r2SCAN predicts that Cl substituting for Al at the coincidence interface of NiAl(110) with Ru(0001) (one solute atom per 0.93 nm², matched at 8:15 surface cells, rotated by 30°, Ru strained by -0.2% and -2.2%) (remark: not checked against measurements; an idealized interface, with no sites tried inside the Ru; the conductor would break within itself first) has a free-surface segregation energy from a substitutional site in bulk NiAl (negative if bound) (solute on the Ru fracture surface) of -4.09 eV.
r2SCAN predicts that the S_Ni substitutional defect at the coincidence interface between NiAl(110) and O-terminated SiO2(0001) (α-quartz) (1 solute per 1.74 nm², 15:8 surface unit cell match, twist angle 30°, SiO2 strain 2.9% and 0.8%) (remark: not checked against measurements; an idealized interface, with no sites tried inside the SiO2; the partner has distorted; a lower, rearranged form isn't counted; the conductor would break within itself first; the fracture surfaces are metastable; the bare oxygen-rich face may have a lower form) has an energy to move a solute from a substitutional site in bulk NiAl to the NiAl fracture surface (negative if bound) of -4.75 eV.